Simulation summary

* tetragonal MoRh₂Zn(110) surface (P4/mmm, no. 123), 5.9 Å slab: r²SCAN+rVV10 work function φ 4.76 eV
* tetragonal V₂MoAu(110) surface (P4/mmm, no. 123), 4.4 Å slab: HISS work function φ 4.41 eV
* tetragonal Hf₃Si₂(100) surface (P4/mbm, no. 127), 10.5 Å slab: r2SCAN work function φ 3.82 eV
* NiSe, film, in (0001) orientation,, thickness of about 8 Å, with substitution of the outermost Se by Te: TM work function φ 4.07 eV
* MnCo₄Ni₄, film, in (100) orientation,, around 11 Å in thickness, indices relative to the ordered structure's axes, outermost Ni exchanged for Pd: vdW-DF2 work function φ 5.05 eV
* hexagonal TiRh₃(10-10) surface (P6₃/mmc, no. 194), 9.4 Å slab: rev-vdW-DF2 work function φ 4.58 eV
* trigonal Y₂Pt₄InGa(10-10) surface (P-3m1, no. 164), 11.5 Å slab: r2SCAN work function φ 3.71 eV
* tetragonal Zr₄Ru(101) surface (I4/m, no. 87), 12.1 Å slab: v2-sregTM work function φ 3.28 eV
* cubic CaMgGa₂(110) surface (Fm-3m, no. 225), 4.9 Å slab: r2SCAN (remark: doubtful) work function φ 3.09 eV
* cubic VMo(110) surface (Fd-3m, no. 227), 12.9 Å slab: v2-sregTM work function φ 4.76 eV
* orthorhombic Mg₂Rh₃Si(010) surface (Cmmm, no. 65), 19.0 Å slab: r²SCAN+SOC work function φ 4.43 eV
* trigonal RhPd(10-11) surface (P-3m1, no. 164), 9.1 Å slab: PBEsol work function φ 4.98 eV
* Zr2Ru3PdSi3 (Amm2), (010) surface, 21.7 Å film: HSE12s work function φ 3.73 eV
* monoclinic NbCrS₅ (P2₁/m, no. 11), freestanding sheet, 2-layer stack: PBEsol work function φ 5.02 eV
* MnGe (P6/mmm), (10-10) surface, 7.2 Å film: HSE06 work function φ 4.39 eV
* La3IrSn3Ge2 (P-62m), (10-10) surface, 6.6 Å film: BLYP work function φ 1.93 eV